Formula  Symmetry  Case  Method  Remark  Result  expt.
Co$_{3}$HfB$_{2}$  P6/mmm  -  revPBE  doubtful  near-Fermi-level density of states (DOS, window half-width ≈ 0.2 eV) 0.413 states/eV per atom  -
Al$_{2}$GaMn$_{2}$Ge  P4mm  (001) biaxial strain, ε = -1.6%  DFT (PBE)  -  near-Fermi-level density of states (DOS, window half-width ≈ 0.2 eV) 0.281 states/eV per atom; spin polarization near E$_{F}$ -3.08 %; largest local magnetic moment (spin contribution) 2.007 Bohr magnetons; mean in-plane stress (negative in compression) -4.158 GPa  -
hexagonal Co2Ge  P63/mmc  at 5 GPa  SCAN  -  near-Fermi-level density of states (DOS, window half-width ≈ 0.2 eV) 0.833 states/eV per atom  -
CoAl3  P4/mmm  +0.8% biaxial strain in the (001) plane  DFT (LDA)  -  near-Fermi-level density of states (DOS, window half-width ≈ 0.2 eV) 0.470 states/eV per atom; Fermi velocity averaged over the Fermi surface 5.567 10⁵ m/s; energy relative to the unstrained structure 1.543 meV per atom; mean in-plane stress (negative in compression) 1.893 GPa  -
Fe2P-type Mn$_{2}$P  P-62m  in the unit cell of Ru$_{2}$P  WC  -  near-Fermi-level density of states (DOS, window half-width ≈ 0.2 eV) 0.950 states/eV per atom; spin polarization near E$_{F}$ -23.51 %; largest local magnetic moment (spin contribution) 2.902 Bohr magnetons  unstrained Mn2P (hexagonal, P-62m): ordered moment = 0.02 μB (for Mn, 4.2 K, Mn I site)
HgSrBaAs$_{2}$  P3m1  uniaxial strain ∥ [1-100]: +4.5%  DFT (PBE)  doubtful  near-Fermi-level density of states (DOS, window half-width ≈ 0.2 eV) 0.122 states/eV per atom  -
CuCs$_{2}$F$_{6}$  Fm-3m  uniaxial strain ∥ [111]: -2%  DFT (PBE)  -  near-Fermi-level density of states (DOS, window half-width ≈ 0.2 eV) 0.603 states/eV per atom; spin polarization near E$_{F}$ 99.99 %; largest local magnetic moment (spin contribution) 0.482 Bohr magnetons; energy relative to the unstrained structure 0.719 meV per atom; uniaxial tensile stress (negative in compression) -0.324 GPa  -
NbWSe2Te2  P3m1  -  optB86b-vdW  -  near-Fermi-level density of states (DOS, window half-width ≈ 0.2 eV) 0.577 states/eV per atom  -